1. hydroxylated m-HfO2(-111) with terminal and bridging OH coverages of 2.3 and 2.3 nm⁻², O atom (bonded to C and Hf; one of 2 alike) of intact adsorbed Hf(OiPr)4, adsorption density 0.57 nm⁻²: HSE06 ΔSCF on r²SCAN+rVV10 geometries (remark: its lab check passed, but had no case like this) EB(O 1s) (adsorbate-free surface E_vac = 0, calibrated to one experimental line) 535.61 eV, XPS chemical shift of O 1s from the substrate component 0.41 eV